{"compound": "chalcopyrite copper indium diselenide", "space_group": "I-42d, tetragonal", "system": "neutral antisite copper on the indium sublattice, supercell size: 32 atoms", "method": "DFT (PBE)", "remark": "doubtful", "net spin moment of the cell [μB]": 0.411, "largest spin moment on one atom [μB]": 0.040}
{"compound": "cubic NaCd2Ga", "space_group": "F-43m, cubic", "method": "DFT (PBE)", "remark": "doubtful: the cell and its end members may not have kept one structure", "energy of mixing from NaCd3 and NaGa3 in the Fm-3m structure [meV/atom]": 17.78}
{"compound": "TaWSi4", "space_group": "C2/m", "system": "(100) surface, 4.0 Å film", "method": "DFT (PBE)", "mean distance to the nearest neighbour [Å]": 2.548, "distance between the film's outermost nuclei [Å]": 2.508, "shortest distance between two atoms [Å]": 2.508}
{"compound": "Li3Ga2", "space_group": "R-3m", "system": "(0001) surface, 18.4 Å film", "method": "DFT-LDA", "work function [eV]": 4.3}
{"compound": "monoclinic WMo", "space_group": "P2/m, monoclinic", "method": "DFT (PBEsol)", "mean distance from W to its 8 nearest neighbours [Å]": 2.725}
{"compound": "trigonal Cd2ZnS3", "space_group": "P3m1, trigonal", "system": "gallium-on-zinc substitution, site fraction 1/4", "method": "PET-OMat-S+D3(BJ) (machine-learned potential)", "substitution energy [eV]": 0.8}
{"compound": "tetragonal SrPbTi2O6", "space_group": "P4mm, tetragonal", "system": "chlorine-on-oxygen substitution (4-fold site), doped with 8.33% chlorine", "method": "AM05+U", "net spin moment of the cell [μB]": 1, "largest spin moment on one atom [μB]": 0.844}
{"compound": "CdO", "space_group": "Fm-3m", "system": "(001) surface, 16.3 Å film", "method": "DFT-LDA", "mean distance to the nearest neighbour [Å]": 2.324, "distance between the film's outermost nuclei [Å]": 13.98, "shortest distance between two atoms [Å]": 2.317}
{"compound": "Ge5Si", "space_group": "P3m1", "system": "(11-20) surface, 6.1 Å film, hydrogen-capped", "method": "DFT (PBE)", "surface energy relative to the bulk and H2 molecules [J/m²]": 0.294}
{"compound": "tetragonal BaMn2Sb2(101) slab", "space_group": "I4/mmm, tetragonal", "system": "t_film = 8.4 Å", "method": "DFT-LDA", "remark": "not the ground state", "magnetic moment [μB per atom]": 0.8}
{"compound": "monoclinic Pb2ZrTiO6 (PZT 50/50)", "space_group": "Pm, monoclinic", "system": "neutral oxygen monovacancy (next to 2 Ti), supercell size: 30 atoms", "method": "r²SCANh", "calculated gap between filled and empty levels [eV]": 1.661}
{"compound": "rhombohedral Al2PAs", "space_group": "R3m, rhombohedral", "method": "DFT-LDA", "electron effective mass [electron masses]": 0.32}